formula	space group	case	theory	electron effective mass [m_e]
Mg₄Cd₄Te₃SSe₄	P1	in the unit cell of Mg₄Pb₄Te₃SSe₄	r²SCAN	0.14